## a Si dangling bond (backed by three O) near the interface of SiO2 on Si0.75Ge0.25(001) strained to Si, 3.6 Å into the amorphous SiO2 from interface 2, total charge 0, reaction: Si-H + H2S → Si-SH + H2
r2SCAN + harmonic transition-state theory results
remark: one path at one site in one model; the products have a lower arrangement; only H's modes are counted; no tunnelling; not checked against measurements
hydrogen/deuterium rate ratio of the back reaction at 125 °C: 2.4
hydrogen/deuterium rate ratio of the back reaction at 400 °C: 2.2